First-principles data

vacancy-ordered double perovskite cesium tellurium iodide
functional: PET-MAD-S 1.6 (machine-learned potential)
formation energy: -1.12 eV/atom